Simulation summary

| Crystal | Space group | Method | Average volume per atom [Å³ per atom] |
|---|---|---|---|
| tetragonal Ge₂NF | No. 122 | r2SCAN | 13.2 |
| Pr2PdSnO7 | Imma | PBEsol | 13.2 |
| monoclinic Sc₃Hf₁₁C₁₃ | No. 10 | r2SCAN | 13.2 |
| K3Li5Bi2 | P-3m1 | r2SCAN+rVV10 | 34.2 |